| compound | symmetry | case | theory | remark | result |
|---|---|---|---|---|---|
| half-Heusler ThPtSn | - | positive charge carriers (holes) | r²SCAN + spin-orbit coupling | The undoped crystal's own electrons and holes change the coefficient by 10 μV/K or more up to 10¹⁸ per cm³ at 600 K and up to 10¹⁹ at 900 K, and the second set's often at heavier doping and lower temperature too. Those values hang on the gap, and on giving electrons and holes the same relaxation time. HSE06 gives these bands a gap of 0.95 eV | 900 K Seebeck coefficient when doped to 1e+18 carriers per cubic centimeter 69 μV K⁻¹; 900 K Seebeck coefficient when doped to 1e+19 carriers per cubic centimeter 396 μV K⁻¹; 900 K Seebeck coefficient when doped to 1e+20 carriers per cubic centimeter 324 μV K⁻¹; 900 K Seebeck coefficient when doped to 1e+21 carriers per cubic centimeter 143 μV K⁻¹ |
| AgScSeS | R3m | holes | HSE06 + spin-orbit coupling | - | 900 K Seebeck coefficient when doped to 1e+18 carriers per cubic centimeter 591 μV K⁻¹; 900 K Seebeck coefficient when doped to 1e+19 carriers per cubic centimeter 396 μV K⁻¹; 900 K Seebeck coefficient when doped to 1e+20 carriers per cubic centimeter 221 μV K⁻¹; 900 K Seebeck coefficient when doped to 1e+21 carriers per cubic centimeter 112 μV K⁻¹ |
| BaYCuTeSe₂ | Cmcm, orthorhombic | positive charge carriers (holes) | r²SCAN + spin-orbit coupling | The undoped crystal's own electrons and holes change the coefficient by 10 μV/K or more up to 10¹⁸ per cm³ at 900 K, and the second set's often at heavier doping and lower temperature too. Those values hang on the gap, and on giving electrons and holes the same relaxation time. r2SCAN usually makes a gap too narrow. HSE06 gives these bands a gap of 1.32 eV | 900 K Seebeck coefficient when doped to 1e+18 carriers per cubic centimeter 510 μV K⁻¹; 900 K Seebeck coefficient when doped to 1e+19 carriers per cubic centimeter 416 μV K⁻¹; 900 K Seebeck coefficient when doped to 1e+20 carriers per cubic centimeter 230 μV K⁻¹; 900 K Seebeck coefficient when doped to 1e+21 carriers per cubic centimeter 85 μV K⁻¹ |
| K₂Na₄Be₂O₅ | P4₂/mnm, tetragonal | electrons as charge carriers | HSE06 + spin-orbit coupling | - | 900 K Seebeck coefficient when doped to 1e+18 carriers per cubic centimeter -534 μV K⁻¹; 900 K Seebeck coefficient when doped to 1e+19 carriers per cubic centimeter -338 μV K⁻¹; 900 K Seebeck coefficient when doped to 1e+20 carriers per cubic centimeter -157 μV K⁻¹ |
| perovskite LiNiH₃ | - | positive charge carriers (holes) | HSE06 + spin-orbit coupling | - | 900 K Seebeck coefficient when doped to 1e+18 carriers per cubic centimeter -4 μV K⁻¹; 900 K Seebeck coefficient when doped to 1e+19 carriers per cubic centimeter -4 μV K⁻¹; 900 K Seebeck coefficient when doped to 1e+20 carriers per cubic centimeter -4 μV K⁻¹; 900 K Seebeck coefficient when doped to 1e+21 carriers per cubic centimeter -4 μV K⁻¹ |
| Cu₂O | Pn-3m, cubic | electrons as charge carriers | r²SCAN + spin-orbit coupling | The undoped crystal's own electrons and holes change the coefficient by 10 μV/K or more up to 10¹⁹ per cm³ at 900 K, and the second set's often at heavier doping and lower temperature too. Those values hang on the gap, and on giving electrons and holes the same relaxation time. r2SCAN usually makes a gap too narrow. HSE06 gives these bands a gap of 1.92 eV | 900 K Seebeck coefficient when doped to 1e+18 carriers per cubic centimeter -258 μV K⁻¹; 900 K Seebeck coefficient when doped to 1e+19 carriers per cubic centimeter -401 μV K⁻¹; 900 K Seebeck coefficient when doped to 1e+20 carriers per cubic centimeter -237 μV K⁻¹; 900 K Seebeck coefficient when doped to 1e+21 carriers per cubic centimeter -83 μV K⁻¹ |
| KInBr₃ | P-3, trigonal | electrons as charge carriers | HSE06 + spin-orbit coupling | - | 900 K Seebeck coefficient when doped to 1e+18 carriers per cubic centimeter -612 μV K⁻¹; 900 K Seebeck coefficient when doped to 1e+19 carriers per cubic centimeter -414 μV K⁻¹; 900 K Seebeck coefficient when doped to 1e+20 carriers per cubic centimeter -220 μV K⁻¹; 900 K Seebeck coefficient when doped to 1e+21 carriers per cubic centimeter -38 μV K⁻¹ |
| α-BeI₂ | - | positive charge carriers (holes) | HSE06 + spin-orbit coupling | - | 900 K Seebeck coefficient when doped to 1e+18 carriers per cubic centimeter 702 μV K⁻¹; 900 K Seebeck coefficient when doped to 1e+19 carriers per cubic centimeter 504 μV K⁻¹; 900 K Seebeck coefficient when doped to 1e+20 carriers per cubic centimeter 312 μV K⁻¹; 900 K Seebeck coefficient when doped to 1e+21 carriers per cubic centimeter 146 μV K⁻¹ |